Task: estimate the PBEsol result for an iron atom occupying a boron lattice site (Fe_B) in chalcopyrite CuBS2 (substituted fraction x = 1/8) (remark: doubtful: the moment doesn't fit the electron count, so bands are partly filled on this k-mesh).
Answer: net spin moment of the cell 4.12 μB and largest spin moment on one atom 2.837 μB

Task: estimate the PBEsol result for a neutral Li interstitial in MgMnO2 (C2/m) (32-atom cell) (remark: doubtful: the moment doesn't fit the electron count, so bands are partly filled on this k-mesh).
Answer: net spin moment of the cell 0.550 μB and largest spin moment on one atom 4.200 μB

Task: estimate the r2SCAN+rVV10 result for a neutral hydrogen interstitial defect (H_i) in Ga4Al3P3As4 (Cm) (periodic cell with 28 atoms).
Answer: net spin moment of the cell 1 μB and largest spin moment on one atom 0.082 μB

Task: estimate the r2SCAN result for a neutral tantalum-site vacancy (V_Ta) in Ta2O5 (Cmmm) (periodic cell with 28 atoms).
Answer: net spin moment of the cell 3 μB and largest spin moment on one atom 0.887 μB

Q: What does r2SCAN give for a gallium atom occupying a zinc lattice site (Ga_Zn) in ordered Cs0.5Rb1.5ZnSn (Pm) (substituted fraction x = 1/8)?
A: The net spin moment of the cell is 1 μB and the largest spin moment on one atom is 0.122 μB.

Q: What does PBEsol give for Mn substituting for Nb in tetragonal YNbO4 (I41/a) (1 in 10)?
A: The net spin moment of the cell is 2 μB and the largest spin moment on one atom is 1.482 μB.

Task: estimate the HSEsol result for a cadmium atom occupying an indium lattice site (Cd_In) in D019 Ni3In (substituted fraction x = 1/6) (remark: doubtful).
Answer: net spin moment of the cell 10.61 μB

Q: What does PBEsol give for a niobium atom occupying a silicon lattice site (Nb_Si) (site 2 of 2) in α-Si3N4 (substituted fraction x = 1/24) (remark: doubtful: the cell isn't fully relaxed)?
A: The net spin moment of the cell is 1 μB and the largest spin moment on one atom is 0.434 μB.

Task: estimate the r2SCAN+rVV10 result for a titanium atom occupying a gallium lattice site (Ti_Ga) (site 1 of 2) in hexagonal Ga2S3 (P61) (substituted fraction x = 1/12).
Answer: net spin moment of the cell 1 μB and largest spin moment on one atom 0.794 μB

Task: estimate the PBEsol result for a tungsten atom occupying a magnesium lattice site (W_Mg) (3-fold site) in Mg3BN3 (P63/mmc) (substituted fraction x = 1/24) (remark: doubtful: the moment doesn't fit the electron count, so bands are partly filled on this k-mesh).
Answer: net spin moment of the cell 1.019 μB and largest spin moment on one atom 0.479 μB

Task: estimate the r2SCAN result for Pb substituting for In (next to 1 As and 3 P) in In2Ga4PAs5 (P3m1) (25% Pb) (remark: doubtful).
Answer: net spin moment of the cell 0.444 μB and largest spin moment on one atom 0.114 μB

Task: estimate the r2SCAN result for Ir substituting for V in GdVO4 (I41/amd) (1 in 6).
Answer: net spin moment of the cell 42 μB and largest spin moment on one atom 6.937 μB

Task: estimate the LDA result for a cadmium atom occupying an yttrium lattice site (Cd_Y) (site 2 of 2) in YInO3 (P63cm) (substituted fraction x = 1/6).
Answer: net spin moment of the cell 0.999 μB and largest spin moment on one atom 0.134 μB

Task: estimate the r2SCAN result for Ir at the Bi position in BiAlBa2O6 (Fm-3m) (site fraction 1/4) (remark: doubtful: the moment doesn't fit the electron count, so bands are partly filled on this k-mesh).
Answer: net spin moment of the cell 2.496 μB and largest spin moment on one atom 1.288 μB

Q: What does r2SCAN give for Ga substituting for Mn in MnCrF5 (C2/c) (1 in 4)?
A: The net spin moment of the cell is 28 μB and the largest spin moment on one atom is 4.331 μB.

Q: What does rVV10 give for an oxygen atom occupying a chlorine lattice site (O_Cl) in CdSnSCl2 (Cmcm) (substituted fraction x = 1/12)?
A: The net spin moment of the cell is 1 μB and the largest spin moment on one atom is 0.154 μB.

Task: estimate the AM05 result for a cobalt atom occupying a zinc lattice site (Co_Zn) in chalcopyrite ZnSiP2 (I-42d) (substituted fraction x = 1/8).
Answer: net spin moment of the cell 3 μB and largest spin moment on one atom 1.977 μB

Q: What does mTASK give for a neutral palladium-site vacancy (V_Pd) (site 3 of 4) in ScCr2Pd9 (P4/mmm) (periodic cell with 48 atoms) (remark: not the ground state; doubtful)?
A: The net spin moment of the cell is 30.11 μB.

Task: estimate the LDA result for a platinum atom occupying a vanadium lattice site (Pt_V) in high-pressure delta-V2O5 (substituted fraction x = 1/8).
Answer: net spin moment of the cell 0.999 μB and largest spin moment on one atom 0.381 μB

Q: What does PBEsol+D3(BJ) give for a neutral arsenic-site vacancy (V_As) (site 3 of 4) in Ga2AlPAs2 (C2) (periodic cell with 48 atoms) (remark: doubtful: the moment doesn't fit the electron count, so bands are partly filled on this k-mesh)?
A: The net spin moment of the cell is 0.722 μB and the largest spin moment on one atom is 0.097 μB.

Task: estimate the mBJ result for I substituting for Se in zinc-blende BeSe (F-43m) (6.25% I) (remark: doubtful).
Answer: net spin moment of the cell 0.085 μB and largest spin moment on one atom 0.002 μB

Q: What does r2SCAN give for a neutral hydrogen interstitial defect (H_i) in ordered KNaS0.5Se0.5 (P4mm) (periodic cell with 24 atoms)?
A: The net spin moment of the cell is 1 μB and the largest spin moment on one atom is 0.378 μB.

Task: estimate the HSE06 result for a germanium atom occupying an aluminum lattice site (Ge_Al) (next to 4 As) in Ga2Al4As5Sb (R3) (substituted fraction x = 1/16) (remark: doubtful).
Answer: net spin moment of the cell 0.500 μB and largest spin moment on one atom 0.063 μB

Task: estimate the PBEsol result for a nitrogen atom occupying an oxygen lattice site (N_O) (1-fold site) in ordered Ba0.5Sr0.5SO4 (P-3m1) (substituted fraction x = 1/24).
Answer: net spin moment of the cell 1 μB and largest spin moment on one atom 0.464 μB

Q: What does r2SCAN give for Ni substituting for Co in Cr2CoGaO6 (R3) (25% Ni)?
A: The net spin moment of the cell is 31 μB and the largest spin moment on one atom is 2.505 μB.

Task: estimate the r2SCAN result for a vanadium atom occupying a calcium lattice site in monoclinic CaGe2O5 (substituted fraction x = 1/4).
Answer: net spin moment of the cell 3 μB and largest spin moment on one atom 2.373 μB

Task: estimate the MGGAC result for a neutral carbon-site vacancy (V_C) in CsCO3 (R-3c) (periodic cell with 40 atoms) (remark: doubtful: the moment doesn't fit the electron count, so bands are partly filled on this k-mesh).
Answer: net spin moment of the cell 4.723 μB and largest spin moment on one atom 0.281 μB

Task: estimate the r2SCAN result for Cu substituting for Bi in rhombohedral BiAlO3 (R3c) (1 in 8).
Answer: net spin moment of the cell 2 μB and largest spin moment on one atom 0.844 μB

Task: estimate the PBEsol+SOC result for a barium atom occupying a rubidium lattice site (Ba_Rb) in Rb2KVOF5 (I4mm) (substituted fraction x = 1/6).
Answer: net spin moment of the cell 3.999 μB, largest spin moment on one atom 1.373 μB and largest orbital moment on one atom, in size 0.091 μB

Q: What does TM give for a neutral Po vacancy in Ba2PoMnO6 (Fm-3m) (40-atom cell) (remark: not the ground state; doubtful: the moment doesn't fit the electron count, so bands are partly filled on this k-mesh)?
A: The net spin moment of the cell is 8.764 μB and the largest spin moment on one atom is 2.796 μB.

Task: estimate the PBEsol result for an indium atom occupying a manganese lattice site (In_Mn) in BaSrMnO4 (I4mm) (substituted fraction x = 1/4).
Answer: net spin moment of the cell 2.011 μB and largest spin moment on one atom 2.409 μB

Q: What does r2SCAN+rVV10 give for a neutral rubidium-site vacancy (V_Rb) in Rb2ScAgF6 (R-3) (periodic cell with 40 atoms)?
A: The net spin moment of the cell is 1 μB and the largest spin moment on one atom is 0.192 μB.